Calculated properties

The Mg_Si defect in Hf2Si (hafnium silicide) in I4/mcm, no. 140 (1 out of 8) was studied in mBEEF, where its substitution energy E_sub equals 3.57 eV.
The Au_Hf defect in HfNi2Si2 (hafnium nickel silicide) in I4/mmm, no. 139 (1 out of 5) was studied in MACE-MPA-0 (machine-learned potential), where its substitution energy E_sub equals 3.58 eV.
The Pt_Au defect (site 1 of 3) in AuSnSb (gold tin antimonide) in R3, no. 146 (1 out of 12) was studied in PBEsol, where its substitution energy E_sub equals -0.75 eV.
The Ga_Sn defect (11-fold site) in intermetallic Sr3Sn5 in Cmcm, no. 63 (1 out of 20) was studied in r2SCAN, where its substitution energy E_sub equals 0.12 eV.
The Cd_In defect (3-fold site) in In2S (indium sulfide) in R-3m, no. 166 (1 out of 16) was studied in MS0 (remark: doubtful: it includes the strain energy of another functional's geometry), where its substitution energy E_sub equals -0.16 eV.
Within PBEsol, the Cl_Se defect (4-fold site) in Rh4InSe8 (rhodium indium selenide) in I-4m2, no. 119 (1 out of 16) is found to have a substitution energy E_sub of -0.40 eV.
The Au_Mg defect (next to 4 Ag and 4 Mg) in intermetallic Mg2LaAg in F-43m, no. 216 (1 out of 16) was studied in r2SCAN, where its substitution energy E_sub equals -0.32 eV.
The Pb_Ti defect in Cu3Au-type TiPt3 (1 out of 8) was studied in HSE06, where its substitution energy E_sub equals 3.02 eV.